First-principles data

compound; method; remark; result
diamond(110) covered by NiAs; r2SCAN with HSE06 band edges; this method failed its lab check; "electron barrier 3.89 eV; hole barrier 1.41 eV"
P63/mmc Ti2AlN(0001) on R-3m Ba3V2O8(0001); r2SCAN+rVV10 with HSE06 band edges; this method failed a lab check: a barrier's change between two metals on one substrate; "electron barrier 0.47 eV; hole barrier 4.87 eV"
Fm-3m Co2FeAl(100) on P63mc ZnS(10-10) [4H polytype]; r2SCAN+rVV10 with HSE06 band edges; this method failed a lab check: a barrier's change between two metals on one substrate; "electron barrier 1.08 eV; hole barrier 2.36 eV"
orthorhombic TiGe₂(111) on δ-UO₃(110); r2SCAN+rVV10 with HSE06 band edges; this method failed a lab check: a barrier's change between two metals on one substrate; "electron barrier 0.40 eV; hole barrier 1.94 eV"
fluorite-type PtIn₂(110) on monoclinic Cu₂SiS₃(010); r2SCAN+rVV10 with HSE06 band edges; this method failed a lab check: a barrier's change between two metals on one substrate; "electron barrier 1.44 eV; hole barrier 1.07 eV"
Si(110) covered by PdSi, with segregated Ge; r2SCAN with HSE06 band edges; this method failed its lab check; "electron barrier 0.64 eV; hole barrier 0.48 eV"
AlN(0001̄) covered by Hf₂Ga₃; r2SCAN with HSE06 band edges; this method failed its lab check; "electron barrier 2.92 eV; hole barrier 2.69 eV"
NbRh on AlGaN2(0001); r2SCAN with HSE06 band edges; this method failed its lab check; "electron barrier 1.30 eV; hole barrier 2.88 eV"
Sn(100) on B2O3(01−11) (trigonal boria structure); r2SCAN+rVV10 with HSE06 band edges; -; electron barrier 3.04 eV
hexagonal TaB₂(101̄2) on tetragonal MgF₂(110); r2SCAN+rVV10 with HSE06 band edges; this method failed a lab check: a barrier's change between two metals on one substrate; "electron barrier 3.11 eV; hole barrier 6.52 eV"
orthorhombic BaAg₂(011) on perovskite GdGaO₃(001); r2SCAN+rVV10 with HSE06 band edges; "this method failed a lab check: a barrier's change between two metals on one substrate; 4f levels left out"; "electron barrier 2.14 eV; hole barrier 3.69 eV"
Ge(001) covered by ErSb; r2SCAN with HSE06 band edges; "this method failed its lab check; 4f levels left out"; "electron barrier 0.30 eV; hole barrier 0.35 eV"